{"formula": "NO adsorbed on Ru(0001) precovered with 1.9 (Cp) per nm²", "case": "1.59 nm² cell", "xc": "optB88-vdW//rev-vdW-DF2", "remark": "the same calculation in rev-vdW-DF2 missed its lab check on clean surfaces", "energy of adsorption (negative = exothermic) [eV]": -2.95}
{"formula": "HCOOH on hydroxyl-covered rutile SnO2 (110) with μ1-OH and bridging OH densities of 4.7 and 4.7 nm⁻², respectively", "case": "coverage 0.78 per nm², intact", "xc": "rev-vdW-DF2//r²SCAN+rVV10", "remark": "not checked against measurements; depends on the slab's thickness", "adsorption energy, defined as E(adsorbate/surface) − E(surface) − E(free adsorbate) [eV]": -0.64}
{"formula": "Al(CH3)2Cl adsorbed on the Rh(100) surface", "xc": "rev-vdW-DF2", "remark": "this method missed its lab check; some starts fell apart, so it may be short-lived", "energy of adsorption (negative = exothermic) [eV]": -2.24, "formation energy ΔEf with respect to solid aluminum and gaseous CH4, HCl and H2 [eV]": -2.09}
{"formula": "PH3 adsorbed on bare α-Al2O3(1-102)", "case": "coverage 0.82 per nm², intact", "xc": "r²SCAN+rVV10", "remark": "not checked against measurements", "adsorption energy, defined as E(adsorbate/surface) − E(surface) − E(free adsorbate) [eV]": -0.89}
{"formula": "H3SiNMe2 on the clean RuO2(110) surface", "case": "coverage 0.85 per nm², intact", "xc": "vdW-DF2", "remark": "the same calculation in r2SCAN+rVV10 missed its lab check; at best metastable, as a reacted form is lower in r2SCAN+rVV10", "adsorption energy, defined as E(adsorbate/surface) − E(surface) − E(free adsorbate) [eV]": -1.45}
{"formula": "Cu(P(CH3)3)(acac) adsorbed on Al-terminated θ-CuAl2(001) precovered with 1.6 acac per nm²", "case": "1.83 nm² cell, acac: acetylacetonate", "xc": "optB88-vdW//rev-vdW-DF2", "remark": "the same calculation in rev-vdW-DF2 missed its lab check on clean surfaces; the surface itself rearranges; an adsorbed state may be short-lived; it may split as it lands", "energy of adsorption (negative = exothermic) [eV]": -4.13}
{"formula": "Mo((CH3)3CN)2Cl2 adsorbed on Mo(110) precovered with 9.1 O per nm²", "case": "1.75 nm² cell", "xc": "r²SCAN+rVV10//rev-vdW-DF2", "remark": "the same calculation in rev-vdW-DF2 missed its lab check on clean surfaces; an adsorbed state may be short-lived; it may split as it lands", "energy of adsorption (negative = exothermic) [eV]": -4.68, "coverage-induced change in adsorption energy from the clean surface (positive if weaker) [eV]": 1.45}
{"formula": "AlH2F on Al-terminated NiAl(100)", "xc": "r²SCAN+rVV10//rev-vdW-DF2", "remark": "the same calculation in rev-vdW-DF2 missed its lab check", "energy of adsorption (negative = exothermic) [eV]": -2.94, "formation energy w.r.t. Al(s) + HF(g) + H2(g) [eV]": -3.26}
{"formula": "WF6_ad on the Si termination of tetragonal WSi2(112) already bearing F adatoms at an areal density of 14.5 nm⁻²", "case": "1.24 nm² cell", "xc": "r²SCAN+rVV10//rev-vdW-DF2", "remark": "the same calculation in rev-vdW-DF2 missed its lab check on clean surfaces; the surface itself rearranges; the layer rearranges into a lower form than its reference; may include a further rebuilding of the surface", "energy of adsorption (negative = exothermic) [eV]": -0.48}
{"formula": "Cl2* on bixbyite In2O3(111) fluorinated with 3.4 bridging F per nm²", "case": "coverage 0.56 per nm², intact", "xc": "HSE06-D3//r²SCAN+rVV10", "remark": "not checked against measurements", "adsorption energy, defined as E(adsorbate/surface) − E(surface) − E(free adsorbate) [eV]": -0.60}
{"formula": "CH4 on the rutile GeO2 (110) surface, bare", "case": "coverage 0.93 per nm², intact", "xc": "ωB97M-V//r²SCAN+rVV10", "remark": "depends on the slab's thickness", "adsorption energy, defined as E(adsorbate/surface) − E(surface) − E(free adsorbate) [eV]": -0.33}
{"formula": "SiCl4/CoSi(100) adsorption system (Co/Si-terminated, precovered with 13.7 Si atoms nm⁻²)", "case": "1.17 nm² cell", "xc": "RPBE//rev-vdW-DF2", "remark": "the same calculation in rev-vdW-DF2 missed its lab check on clean surfaces", "energy of adsorption (negative = exothermic) [eV]": 0.24}
{"formula": "AlH2(EtCp) adsorbed on Al/Ru-terminated RuAl(110)", "xc": "optB88-vdW//rev-vdW-DF2", "remark": "the same calculation in rev-vdW-DF2 missed its lab check; an adsorbate's ring lies on the surface, and has nearly left its metal", "energy of adsorption (negative = exothermic) [eV]": -4.16, "formation energy w.r.t. Al(s) + CH4(g) + H2(g) [eV]": 3.38}
{"formula": "HCOOH/In0.5Ga0.5As(110), clean surface", "case": "coverage 0.69 per nm², intact", "xc": "RPBE-D3//r²SCAN+rVV10", "remark": "the same calculation in r2SCAN+rVV10 missed its lab check; the alloy is an ordered stand-in", "adsorption energy, defined as E(adsorbate/surface) − E(surface) − E(free adsorbate) [eV]": -0.55}
{"formula": "AsH3 on amorphous HfO2 bearing 6.7 nm⁻² F", "case": "coverage 0.84 per nm², intact", "xc": "ωB97M-V//r²SCAN+rVV10", "remark": "not checked against measurements; one small patch, and a learned potential made the glass; the surface is metastable, as it has a lower form; a bond of the surface opens", "adsorption energy, defined as E(adsorbate/surface) − E(surface) − E(free adsorbate) [eV]": -0.69}
{"formula": "MgCp2 adsorbed on bare β-Ga2O3(010)", "case": "coverage 0.73 per nm², intact", "xc": "rev-vdW-DF2//r²SCAN+rVV10", "remark": "not checked against measurements; partly dissociated, with a bond stretched by over 18%; the surface is metastable, as it has a lower form; a bond of the surface opens", "adsorption energy, defined as E(adsorbate/surface) − E(surface) − E(free adsorbate) [eV]": -3.95}
{"formula": "NH3 adsorbate on Ir(211) precovered with ethylcyclopentadienyl at an areal density of 1.6 nm⁻²", "case": "1.82 nm² cell", "xc": "r²SCAN+rVV10//rev-vdW-DF2", "remark": "the same calculation in rev-vdW-DF2 missed its lab check on clean surfaces", "energy of adsorption (negative = exothermic) [eV]": -1.29}
{"formula": "InMe3 adsorbed on fluorinated hexagonal La2O3(0001), with 15.0 F per nm²", "case": "coverage 0.83 per nm², intact", "xc": "HSE06-D3//r²SCAN+rVV10", "remark": "not checked against measurements; one of several forms of this termination; the surface is metastable, as it has a lower form", "adsorption energy, defined as E(adsorbate/surface) − E(surface) − E(free adsorbate) [eV]": -1.13}
{"formula": "SiH3Cl adsorbed on Si-terminated PtSi(011) (axes b < a < c) precovered with 6.3 Cl per nm²", "case": "1.58 nm² cell", "xc": "optB88-vdW//rev-vdW-DF2", "remark": "the same calculation in rev-vdW-DF2 missed its lab check on clean surfaces", "energy of adsorption (negative = exothermic) [eV]": -0.36, "coverage-induced change in adsorption energy from the clean surface (positive if weaker) [eV]": 0.03}
{"formula": "Co(CO)3(NO) adsorbed on the Si-terminated CoSi2(111) surface pre-covered by 5.4 Co nm⁻²", "case": "1.12 nm² cell", "xc": "optB88-vdW//rev-vdW-DF2", "remark": "the same calculation in rev-vdW-DF2 missed its lab check on clean surfaces; an adsorbed state may be short-lived; it may split as it lands", "energy of adsorption (negative = exothermic) [eV]": -2.81}
{"formula": "SiH3CH3 on Ni/Si-terminated NiSi(111) with 0.6 iPr-dad nm⁻² preadsorbed", "case": "1.54 nm² cell, iPr-dad: 1,4-diisopropyl-1,4-diazabutadiene", "xc": "RPBE//rev-vdW-DF2", "remark": "the same calculation in rev-vdW-DF2 missed its lab check on clean surfaces; an adsorbed state may be short-lived", "energy of adsorption (negative = exothermic) [eV]": 0.17}
{"formula": "O3 adsorbed on GaN(10-10), with one F on each top Ga and one H on each top N", "case": "coverage 1.01 per nm², intact", "xc": "r²SCAN+rVV10", "remark": "not checked against measurements", "adsorption energy, defined as E(adsorbate/surface) − E(surface) − E(free adsorbate) [eV]": -0.46}
{"formula": "SiI2 adsorbed on the Si-terminated Mo3Si(110) surface pre-covered by 5.9 O nm⁻²", "case": "1.35 nm² cell", "xc": "RPBE//rev-vdW-DF2", "remark": "the same calculation in rev-vdW-DF2 missed its lab check on clean surfaces; the layer rearranges into a higher form than its reference, and a lower one may exist; an adsorbed state may be short-lived", "energy of adsorption (negative = exothermic) [eV]": -1.31, "coverage-induced change in adsorption energy from the clean surface (positive if weaker) [eV]": 0.50}
{"formula": "MoCl5 adsorption on Ge(100)-2×1 with a single Cl on each atom of every dimer", "case": "coverage 0.78 per nm², intact", "xc": "ωB97M-V//r²SCAN+rVV10", "remark": "not checked against measurements", "adsorption energy, defined as E(adsorbate/surface) − E(surface) − E(free adsorbate) [eV]": -0.44}